Computed values

We ran DFT-PBE on BAlSb₂ (P-4m2) (+2.4% axial strain along [110] at fixed cross-section) and found that its avg. NN distance r_NN is 2.464 Å, its min. B–1NN distance is 2.402 Å and its maximum first-shell bond length around boron is 2.402 Å.
When AuLaO₂ (R-3m) is calculated with DFT-PBE (remark: doubtful), the avg. NN distance r_NN is 2.144 Å, the lattice parameter c is 18.11 Å and the mean distance between the gold site and the 2 closest atoms is 2.041 Å.
We ran DFT (LDA) on ZrSrN₂ (R-3m) (-2.4% biaxial strain parallel to (0001), zero out-of-plane strain) and found that its avg. NN distance r_NN is 2.294 Å, its min. N–1NN distance is 2.209 Å and its maximum first-shell bond length around nitrogen is 2.209 Å.
When In₂SbAlAs₄ (P3m1) (same cell size and shape as In₂GaAlAs₄) is calculated with DFT-PBEsol, the avg. NN distance r_NN is 2.509 Å and the mean distance between the antimony site and the 4 closest atoms is 2.674 Å.
When YNaC₂O₆ (C2) (+1.6% axial strain along [100] at fixed cross-section) is calculated with DFT-PBE, the avg. NN distance r_NN is 1.511 Å, the min. Na–1NN distance is 2.395 Å and the maximum first-shell bond length around sodium is 2.645 Å.
When AlGa₂N₃ (Cm) (+3% axial strain along [100] at fixed cross-section) is calculated with DFT-PBEsol, the avg. NN distance r_NN is 1.933 Å, the min. Ga–1NN distance is 1.945 Å and the maximum first-shell bond length around gallium is 1.999 Å.
When B3 aluminum arsenide (+4.5% [110]/[001] shear strain) is calculated with DFT-PBEsol, the avg. NN distance r_NN is 2.441 Å, the min. As–1NN distance is 2.441 Å and the maximum first-shell bond length around arsenic is 2.482 Å.
We ran DFT-PBEsol on ZrHfN₂ (P4/mmm) (+3% biaxial strain parallel to (001), zero out-of-plane strain) and found that its avg. NN distance r_NN is 2.265 Å, its min. N–1NN distance is 2.265 Å and its maximum first-shell bond length around nitrogen is 2.330 Å.
When MoVSe₄ (P-6m2) (same cell size and shape as TaMoSe₄) is calculated with rev-vdW-DF2, the avg. NN distance r_NN is 2.534 Å and the mean distance between the vanadium site and the 6 closest atoms is 2.512 Å.
We ran DFT-PBE on Mo₂TiN₃ (P-3m1) (+6.75% [0001]/[11-20] shear strain) and found that its avg. NN distance r_NN is 2.095 Å, its min. Mo–1NN distance is 2.118 Å and its maximum first-shell bond length around molybdenum is 2.251 Å.
When Mo₂SeTe₃ (P3m1) (+1.6% axial strain along [0001] at fixed cross-section) is calculated with rev-vdW-DF2, the avg. NN distance r_NN is 2.673 Å, the min. Se–1NN distance is 2.570 Å and the maximum first-shell bond length around selenium is 2.570 Å.
We ran DFT-PBEsol on lanthanum monoselenide (Fm-3m) (same cell size and shape as LaS) and found that its avg. NN distance r_NN is 2.904 Å and its mean distance between the selenium site and the 6 closest atoms is 2.904 Å.